Calculated properties

Crystal  Space group  Method  Magnitude of C$_Q$(Ga) [MHz]  Highest ν$_{NQR}$(Ga) [MHz]
La$_2$Zn$_4$GaGe$_3$  P-4m2  r2SCAN  39.0  19.5